## RuAl(110) (clean surface), S atom (in F3S; bonded to 3 F, and to Ru of the surface) of reacted SF6 (split into F3S (on Ru), 2 × F (on Al and Ru) and F (on Al)), adsorbed at a surface density of 1.00 × 10¹⁴ per cm²
r2SCAN+rVV10 results
remark: other products may be lower
minimum bond distance r_min(S–F): 1.59 angstrom
length of the longest sulfur–fluorine bond: 1.61 angstrom
S–Ru bond length to the surface: 2.01 angstrom
perpendicular height above the outermost heavy atom of the adsorbate-free substrate: 2.2 angstrom

## NiAl(110) (clean surface), S atom (in F3S; bonded to 3 F, and to Ni of the surface) of reacted SF6 (split into F3S (on Ni) and 3 × F (on Al)), adsorbed at a surface density of 1.08 × 10¹⁴ per cm²
r2SCAN+rVV10 results
remark: other products may be lower
minimum bond distance r_min(S–F): 1.57 angstrom
length of the longest sulfur–fluorine bond: 1.58 angstrom
S–Ni bond length to the surface: 1.96 angstrom
perpendicular height above the outermost heavy atom of the adsorbate-free substrate: 2.0 angstrom

## H–Si(100)(2×1) with one Si–H bond per dimer atom, S atom (in F4S, which has no bond to the surface; bonded to 4 F) of reacted SF6 (split into F4S (with no bond to the surface) and 2 × F (on Si)), adsorbed at a surface density of 0.85 × 10¹⁴ per cm²
r2SCAN+rVV10 results
remark: other products may be lower
minimum bond distance r_min(S–F): 1.56 angstrom
length of the longest sulfur–fluorine bond: 1.68 angstrom
perpendicular height above the outermost heavy atom of the adsorbate-free substrate: 3.0 angstrom